First-principles data

* GeS monolayer in contact with CoSi2(111): r²SCAN+rVV10 (remark: the sheet didn't stay whole) unrelaxed interfacial cleavage energy 1.24 J/m², interface distance d 2.23 Å, contact work function 5.26 eV, vacuum level change (sheet-covered minus bare surface) -0.860 eV
* PtSe2 monolayer in contact with Ru(0001): r²SCAN+rVV10 unrelaxed interfacial cleavage energy 1.87 J/m², interface distance d 2.29 Å, contact work function 5.14 eV, vacuum level change (sheet-covered minus bare surface) -0.0765 eV
* MoSi2N4 monolayer in contact with TaSe2: r²SCAN+rVV10 unrelaxed interfacial cleavage energy 0.304 J/m², interface distance d 3.36 Å, contact work function 5.61 eV, vacuum level change (sheet-covered minus bare surface) -0.240 eV
* GaS monolayer in contact with Pb(111): r²SCAN+rVV10 unrelaxed interfacial cleavage energy 0.291 J/m², interface distance d 3.41 Å, contact work function 3.89 eV, vacuum level change (sheet-covered minus bare surface) 0.149 eV
* MoSi2N4 monolayer in contact with ZrSiS: r²SCAN+rVV10 unrelaxed interfacial cleavage energy 0.313 J/m², interface distance d 3.27 Å, contact work function 4.84 eV, vacuum level change (sheet-covered minus bare surface) -0.0809 eV
* ZrSe2 monolayer in contact with Pb(111): r²SCAN+rVV10 unrelaxed interfacial cleavage energy 0.535 J/m², interface distance d 3.12 Å, contact work function 3.86 eV, vacuum level change (sheet-covered minus bare surface) 1.22 eV
* PtS2 monolayer in contact with TiN(100): r²SCAN+rVV10 unrelaxed interfacial cleavage energy 1.36 J/m², interface distance d 2.57 Å, contact work function 2.85 eV, vacuum level change (sheet-covered minus bare surface) 2.07 eV
* monolayer WS2 on Ta(100): r²SCAN+rVV10 (remark: the sheet didn't stay whole) unrelaxed interfacial cleavage energy 2.43 J/m², interface distance d 2.19 Å, contact work function 3.92 eV, vacuum level change (sheet-covered minus bare surface) 0.568 eV
* SnS2 monolayer in contact with Mg(0001): r²SCAN+rVV10 (remark: the sheet didn't stay whole) unrelaxed interfacial cleavage energy 9.09 J/m², interface distance d 0.535 Å, contact work function 3.87 eV, vacuum level change (sheet-covered minus bare surface) 0.587 eV
* phosphorene monolayer in contact with Sc(0001): r²SCAN+rVV10 (remark: the sheet didn't stay whole) unrelaxed interfacial cleavage energy 3.67 J/m², interface distance d 1.98 Å, contact work function 3.70 eV, vacuum level change (sheet-covered minus bare surface) 0.922 eV
* WSSe monolayer (Se side down) in contact with As(0001): r²SCAN+rVV10 unrelaxed interfacial cleavage energy 0.258 J/m², interface distance d 3.64 Å, contact work function 4.34 eV, vacuum level change (sheet-covered minus bare surface) 0.638 eV
* monolayer MoTe2 on TiC(100): r²SCAN+rVV10 unrelaxed interfacial cleavage energy 0.595 J/m², interface distance d 3.05 Å, contact work function 4.64 eV, vacuum level change (sheet-covered minus bare surface) -0.369 eV
* α-In2Se3 monolayer (tetrahedral In down) in contact with PtTe: r²SCAN+rVV10 unrelaxed interfacial cleavage energy 0.313 J/m², interface distance d 3.26 Å, contact work function 4.77 eV, vacuum level change (sheet-covered minus bare surface) 1.30 eV
* monolayer phosphorene on Td-MoTe2: r²SCAN+rVV10 unrelaxed interfacial cleavage energy 0.298 J/m², interface distance d 3.41 Å, contact work function 4.75 eV, vacuum level change (sheet-covered minus bare surface) 0.127 eV
* ZrNCl monolayer in contact with Ti3C2Cl2: r²SCAN+rVV10 unrelaxed interfacial cleavage energy 0.234 J/m², interface distance d 3.27 Å, contact work function 4.54 eV, vacuum level change (sheet-covered minus bare surface) 0.254 eV
* MoSi2N4 monolayer in contact with Rh(100): r²SCAN+rVV10 unrelaxed interfacial cleavage energy 0.597 J/m², interface distance d 2.75 Å, contact work function 5.20 eV, vacuum level change (sheet-covered minus bare surface) -1.27 eV